Q: What does r2SCAN give for Cu2 In3 La3 Pt1 in P-62m, hexagonal?
A: The electron occupation of the 5d subshell per lanthanum atom is 2.2, the mean energy of the filled lanthanum 5d states measured from the Fermi level is -2.05 eV, the electron occupation of the 4f subshell per lanthanum atom is 0.2, the mean energy of the filled lanthanum 4f states measured from the Fermi level is -1.43 eV, the electron occupation of the 5d subshell per platinum atom is 8.9 and the mean energy of the filled platinum 5d states measured from the Fermi level is -3.22 eV.

Task: estimate the r2SCAN+U result for Co1 Fe1 O7 P2 in P1, triclinic.
Answer: electron occupation of the 2p subshell per oxygen atom 4.9 and occupied O 2p band centre relative to the VBM -4.59 eV

Q: What does r2SCAN give for Si2 Y1 Zr1 in Pmc21, orthorhombic?
A: The electron occupation of the 4d subshell per yttrium atom is 2.4, the mean energy of the filled yttrium 4d states measured from the Fermi level is -2.34 eV, the electron occupation of the 4d subshell per zirconium atom is 3.1, the mean energy of the filled zirconium 4d states measured from the Fermi level is -1.93 eV, the electron occupation of the 3p subshell per silicon atom is 2.9 and the mean energy of the filled silicon 3p states measured from the Fermi level is -3.36 eV.

Task: estimate the r2SCAN result for N2 Na1 Nb1 in R-3m, rhombohedral.
Answer: electron occupation of the 4d subshell per niobium atom 2.8, occupied Nb 4d band centre relative to the VBM -3.76 eV, electron occupation of the 2p subshell per nitrogen atom 4.2 and occupied N 2p band centre relative to the VBM -2.60 eV

Task: estimate the r2SCAN result for Rb5KAu6 in Immm.
Answer: electron occupation of the 4p subshell per rubidium atom 6.0, occupied Rb 4p band centre relative to the VBM -11.74 eV, electron occupation of the 3p subshell per potassium atom 6.0, occupied K 3p band centre relative to the VBM -14.45 eV, electron occupation of the 5d subshell per gold atom 9.9 and occupied Au 5d band centre relative to the VBM -2.92 eV

Q: What does r2SCAN+U give for ScInCrF6 in C2?
A: The electron occupation of the 3d subshell per chromium atom is 4.3, the occupied Cr 3d band centre relative to the VBM is -1.49 eV, the electron occupation of the 2p subshell per fluorine atom is 5.6 and the occupied F 2p band centre relative to the VBM is -5.76 eV.

Q: What does r2SCAN give for Hf4 Ni15 Sn1 in P4/mmm, tetragonal?
A: The electron occupation of the 5p subshell per tin atom is 3.0 and the mean energy of the filled tin 5p states measured from the Fermi level is -4.80 eV.

Task: estimate the r2SCAN result for Al1 Ga3 Ir4 La2 in P-4m2, tetragonal.
Answer: electron occupation of the 4s subshell per gallium atom 1.1, mean energy of the filled gallium 4s states measured from the Fermi level -7.18 eV, electron occupation of the 4p subshell per gallium atom 2.1, mean energy of the filled gallium 4p states measured from the Fermi level -3.41 eV, electron occupation of the 3p subshell per aluminum atom 1.9 and mean energy of the filled aluminum 3p states measured from the Fermi level -3.80 eV

Q: What does r2SCAN give for Ag4 Bi1 Mg1 in F-43m, cubic?
A: The electron occupation of the 4d subshell per silver atom is 9.9, the mean energy of the filled silver 4d states measured from the Fermi level is -4.85 eV, the electron occupation of the 6s subshell per bismuth atom is 2.0, the mean energy of the filled bismuth 6s states measured from the Fermi level is -10.95 eV, the electron occupation of the 6p subshell per bismuth atom is 3.9 and the mean energy of the filled bismuth 6p states measured from the Fermi level is -3.00 eV.

Q: What does r2SCAN give for Dy2 S5 Zr1 in Pnma, orthorhombic?
A: The electron occupation of the 5d subshell per dysprosium atom is 1.8, the electron occupation of the 4d subshell per zirconium atom is 2.6, the electron occupation of the 3p subshell per sulfur atom is 4.7 and the occupied S 3p band centre relative to the VBM is -2.56 eV.

Q: What does r2SCAN+rVV10 give for Ag2 Ba3 P4 in C2/m, monoclinic?
A: The electron occupation of the 5p subshell per barium atom is 6.0, the mean energy of the filled barium 5p states measured from the Fermi level is -14.19 eV, the electron occupation of the 4d subshell per silver atom is 9.8, the mean energy of the filled silver 4d states measured from the Fermi level is -5.98 eV, the electron occupation of the 3p subshell per phosphorus atom is 4.2 and the mean energy of the filled phosphorus 3p states measured from the Fermi level is -3.66 eV.

Q: What does r2SCAN give for Ag6 Ca1 Ge2 in P4/mmm, tetragonal?
A: The electron occupation of the 4d subshell per silver atom is 9.8, the mean energy of the filled silver 4d states measured from the Fermi level is -4.91 eV, the electron occupation of the 4s subshell per germanium atom is 1.6, the mean energy of the filled germanium 4s states measured from the Fermi level is -8.82 eV, the electron occupation of the 4p subshell per germanium atom is 3.5 and the mean energy of the filled germanium 4p states measured from the Fermi level is -2.98 eV.

Q: What does r2SCAN+U give for Co2 Cu1 O7 Rb4 in P-1, triclinic?
A: The electron occupation of the 2p subshell per oxygen atom is 5.1 and the occupied O 2p band centre relative to the VBM is -2.16 eV.

Task: estimate the r2SCAN+U+rVV10 result for CeNiCl6 in P-31m.
Answer: electron occupation of the 5d subshell per cerium atom 2.0, electron occupation of the 4f subshell per cerium atom 1.0, occupied Ce 4f band centre relative to the VBM -0.88 eV, electron occupation of the 3d subshell per nickel atom 8.3, occupied Ni 3d band centre relative to the VBM -3.00 eV and electron occupation of the 3p subshell per chlorine atom 5.3

Q: What does r2SCAN+U give for MnSb4O12 in P1?
A: The electron occupation of the 2p subshell per oxygen atom is 5.0 and the occupied O 2p band centre relative to the VBM is -2.80 eV.

Task: estimate the r2SCAN+U result for Ba2 F18 Ni7 in P-1, triclinic.
Answer: electron occupation of the 5p subshell per barium atom 6.0, occupied Ba 5p band centre relative to the VBM -9.83 eV, electron occupation of the 3d subshell per nickel atom 8.1, occupied Ni 3d band centre relative to the VBM -1.73 eV, electron occupation of the 2p subshell per fluorine atom 5.8 and occupied F 2p band centre relative to the VBM -3.11 eV

Q: What does r2SCAN give for Ce1 O2 Sc1 Se1 in P4mm, tetragonal?
A: The electron occupation of the 2p subshell per oxygen atom is 4.9, the occupied O 2p band centre relative to the VBM is -5.06 eV, the electron occupation of the 4p subshell per selenium atom is 4.8 and the occupied Se 4p band centre relative to the VBM is -3.25 eV.

Q: What does r2SCAN give for B2 Ir5 Sc2 Zn1 in P4/mbm, tetragonal?
A: The electron occupation of the 3d subshell per scandium atom is 1.9, the mean energy of the filled scandium 3d states measured from the Fermi level is -2.97 eV, the electron occupation of the 5d subshell per iridium atom is 8.0, the mean energy of the filled iridium 5d states measured from the Fermi level is -3.42 eV, the electron occupation of the 3d subshell per zinc atom is 9.9 and the mean energy of the filled zinc 3d states measured from the Fermi level is -7.08 eV.

Task: estimate the r2SCAN result for Mg5 Rh2 in P63/mmc, hexagonal.
Answer: electron occupation of the 4d subshell per rhodium atom 9.0 and mean energy of the filled rhodium 4d states measured from the Fermi level -2.08 eV

Task: estimate the r2SCAN result for Ge1 Mn1 Ta1 in P-62m, hexagonal.
Answer: electron occupation of the 5d subshell per tantalum atom 4.2, mean energy of the filled tantalum 5d states measured from the Fermi level -2.59 eV, electron occupation of the 3d subshell per manganese atom 5.8, mean energy of the filled manganese 3d states measured from the Fermi level -2.50 eV, electron occupation of the 4s subshell per germanium atom 1.3 and mean energy of the filled germanium 4s states measured from the Fermi level -10.04 eV

Task: estimate the r2SCAN result for Mn2Pt3Zn in P4/mmm.
Answer: electron occupation of the 3d subshell per manganese atom 5.5, mean energy of the filled manganese 3d states measured from the Fermi level -3.54 eV, electron occupation of the 5d subshell per platinum atom 9.2, mean energy of the filled platinum 5d states measured from the Fermi level -3.75 eV, electron occupation of the 3d subshell per zinc atom 10 and mean energy of the filled zinc 3d states measured from the Fermi level -7.62 eV

Task: estimate the r2SCAN+rVV10 result for Fr4 Se5 U1 in I4, tetragonal.
Answer: electron occupation of the 6d subshell per uranium atom 2.9, electron occupation of the 5f subshell per uranium atom 2.8, occupied U 5f band centre relative to the VBM -0.99 eV, electron occupation of the 4p subshell per selenium atom 4.7 and occupied Se 4p band centre relative to the VBM -1.35 eV

Q: What does r2SCAN give for Al5 Mn2 Ti1 in I4/mmm, tetragonal?
A: The electron occupation of the 3d subshell per titanium atom is 3.2, the mean energy of the filled titanium 3d states measured from the Fermi level is -1.77 eV, the electron occupation of the 3d subshell per manganese atom is 5.9, the mean energy of the filled manganese 3d states measured from the Fermi level is -2.37 eV, the electron occupation of the 3p subshell per aluminum atom is 2.3 and the mean energy of the filled aluminum 3p states measured from the Fermi level is -3.86 eV.

Q: What does r2SCAN give for Co3 Ga4 Sc2 in Fmmm, orthorhombic?
A: The electron occupation of the 4p subshell per gallium atom is 2.4 and the mean energy of the filled gallium 4p states measured from the Fermi level is -3.68 eV.